Calculated properties

At the PBEsol level, a (0 1 0)-oriented surface of M'-YTaO4 (space group P2/c, no. 13) (t_film = 16.3 Å) shows a surface energy of 0.74 J/m2.
According to r2SCAN, a (1 0 0)-oriented surface of W3Ge2Si4 (space group Fmm2, no. 42) (t_film = 9.2 Å) (remark: doubtful: it includes the strain energy of another functional's geometry) has a surface energy of 2.18 J/m2.